First-principles data

HISS gives H_i near the interface between amorphous SiO<sub>2</sub> and β-Ga<sub>2</sub>O<sub>3</sub>(-201) (5.2 Å into the β-Ga2O3 from interface 2, bonded to 1 O at charge +1, bonded to 2 Ga at charge -1) (remark: one site in one model; its depth differs with its charge; the same calculation in HSE06 missed its lab check) a transition level above valence band of β-Ga2O3 (+1/-1) of 4.68 eV. HSE06 hybrid DFT predicts that O_i near the interface between amorphous Al<sub>2</sub>O<sub>3</sub> and β-Ga<sub>2</sub>O<sub>3</sub>(-201) (0.7 Å into the β-Ga2O3 from interface 1, bonded to 3 Ga at charge +1, bonded to 3 Ga at charge -2) (remark: one site in one model; a metastable level; not converged with the cell's size; its depth differs with its charge; this method missed its lab check) has a transition level above valence band of β-Ga2O3 (-1/-2) of 2.76 eV, a transition level below conduction band of β-Ga2O3 (-1/-2) of 1.44 eV, a transition level above valence band of amorphous Al2O3 (-1/-2) of 2.07 eV and a transition level below conduction band of amorphous Al2O3 (-1/-2) of 3.37 eV.